DFT results

* Ga (isolated adatom) on TaN (cubic phase, bare (100) surface, distorted): rev-vdW-DF2 (remark: a soft, vacancy-free slab, unlike the real crystal) distance to the nearest N atom (at its lowest site) 2.13 Å, height above the clean surface's outermost atom (at its lowest site) 1.61 Å, Bader charge (at its lowest site) -0.02 e, magnitude of its Hirshfeld spin moment (at its lowest site) 0.00 μB
* a single Au adatom on monolayer h-BN: r2SCAN+rVV10 distance to the nearest N atom (at its lowest site) 2.40 Å, height above the clean surface's outermost atom (at its lowest site) 2.46 Å, Bader charge (at its lowest site) -0.11 e, magnitude of its Hirshfeld spin moment (at its lowest site) 0.81 μB
* isolated Pb adatom on the bare TiN(100) surface: r2SCAN+rVV10 (remark: the program warned about an electronic state) distance to the nearest N atom (at its lowest site) 2.30 Å, height above the clean surface's outermost atom (at its lowest site) 2.19 Å, Bader charge (at its lowest site) -0.19 e, magnitude of its Hirshfeld spin moment (at its lowest site) 0.00 μB